Calculated properties

Q: What does ωB97M-V//ωB97X-D3(BJ) give for gaseous CoF(iPr-amd) (name: (N,N'-diisopropylacetamidinato)fluorocobalt)?
A: The anion relaxation energy (E_relaxed − E_neutral geometry) is -0.37 eV.